Simulation summary

| Compound | Symmetry | Functional | Result |
|---|---|---|---|
| SnRh₄Y₃ | R3̄m, rhombohedral | r2SCAN | net spin moment μS from a spin-orbit calculation 0.40 μB per formula unit |
| RaSe₂F₁₀ | C2/c, monoclinic | r2SCAN+rVV10 | average atomic basin volume of radium from Bader analysis 26.1 Å³; average atomic basin volume of selenium from Bader analysis 11.7 Å³; average atomic basin volume of fluorine from Bader analysis 13.8 Å³ |